A neutral Pd-on-Al antisite in LaPd2Al3 in No. 191 (36-atom cell) was studied in DFT (r2SCAN), where its mean outward shift of the defect site's first shell of neighbours equals 0.021 Å and its largest shift of a host atom equals 0.129 Å. a (1 0 0)-oriented Pt2Cu5Ge surface in No. 55 (7.9 Å film) was studied in hybrid DFT (HSE06), where its calculated band gap equals 0.00 eV. Within hybrid DFT (HSE06), a neutral Ge-on-Si antisite (site 1 of 5) in Sn2Si5Ge7 in No. 1 (28-atom cell) is found to have a calculated widest gap near the Fermi level of 0.858 eV and a calculated gap between filled and empty levels of 0.858 eV. Within MACE-MPA-0 (machine-learned potential), InGa2AlP4 in P-42m is found to have a volume of 22.3 Å³/atom. Within vdW-DF2, a (10-10)-oriented film of MgCu3Zn2 (about 11 Å thick, with Ni for the outermost Cu) is found to have a density of states within about 0.2 eV of the Fermi level of 0.389 states/eV per atom. Within DFT (PBEsol), Sc4AsSe4 in No. 87 is found to have a volume of 21.5 Å³/atom. Within hybrid DFT (HSE06), Sb substituting for Te in Cd7S3Se2Te2 in Imm2 (1 in 4) is found to have a calculated widest gap near the Fermi level of 0.506 eV and a calculated gap between filled and empty levels of 0.000 eV. Within DFT (r2SCAN), Y4PtIn3 in No. 123 is found to have a density of states within about 0.4 eV of the Fermi level of 0.564 states/eV per atom.